Zr6GaGe in P-6m2; LAK (remark: doubtful); density of states within about 0.2 eV of the Fermi energy 0.521 states/eV per atom
ordered CdS$_{0.5}$Se$_{0.25}$Te$_{0.25}$ in I$\bar{4}$2m; PBEsol (remark: doubtful); ε$_{∞}$ (isotropic average) 7.743; static refractive index n(0) averaged over directions 2.783
Rb$_{2}$TaSBr$_{5}$ in I4mm, cell parameters taken from Cs$_{2}$TaSBr$_{5}$; PBEsol (remark: without LO-TO splitting); ω$_{max}$(Γ) 464 cm-1
ordered CuS$_{0.5}$Te$_{0.5}$ in P$\bar{4}$m2, under biaxial strain of +2.4% in the (100) plane, other dimensions fixed; PBEsol; intrinsic resistivity at 300 K 25 μΩ-cm